DFT results

When InAl2As3 (P3m1) is calculated with GGA-PBEsol, the mean atomic volume is 24.6 Å3/atom.